Calculated properties

Q: What does DFT-PBE give for neutral Ge on the Mg site (GeMg) (site 1 of 2) in Mg2GeSiO6 (R3, rhombohedral) (vs. pure elements, 40 atoms/cell)?
A: The formation energy is 5.28 eV.

Task: estimate the DFT-PBEsol result for the (10-10) facet of HfTa2C3 (P-3m1, trigonal) (5.5 Å thick film).
Answer: electronic density of states near the Fermi level (within about 0.2 eV) 0.557 states/eV per atom